Calculated properties

Mn2GeI6 (space group P-31m), neutral copper interstitial (Cu_i), 27-atom supercell by r2SCAN meta-GGA (remark: not the ground state) -> net spin moment of the cell 29 μB, largest spin moment on one atom 4.612 μB
CoIrSc2 (space group Fm-3m), (1 1 0) facet, 6.7 Å slab by HSE06 hybrid DFT (remark: doubtful: it includes the strain energy of another functional's geometry) -> surface energy 1.92 J/m²
Mg5AgIn4 (space group P4/mmm), (110) surface, 6.9 Å film by DFT-LDA -> density of states within about 0.2 eV of the Fermi level 0.584 states/eV per atom
TiZr2C2 (space group C2/m), (0 1 0) facet, 9.3 Å slab by r2SCAN+SOC (remark: doubtful: it includes the strain energy of another functional's geometry) -> surface energy 1.70 J/m²